*MoOCl3 + *B → *MoOCl2 + *BCl on Mo(110) was studied in RPBE//rev-vdW-DF2 (remark: only an estimate, as no saddle converged), where its Ea relative to separately adsorbed reactants equals 1.08 eV. the reaction CH3C(C)O* + O* → CH2C(C)O* + OH* on Ru(10-15) was studied in rev-vdW-DF2 (remark: this method missed its lab check), where its Ea relative to separately adsorbed reactants equals 1.31 eV. the reaction Rh(EtCp)* + O* → Rh(cyclo[C(CHCH3)CHCHCHCH])* + OH* on Rh(211) was studied in rev-vdW-DF2 (remark: this method missed its lab check), where its Ea relative to separately adsorbed reactants equals 1.15 eV.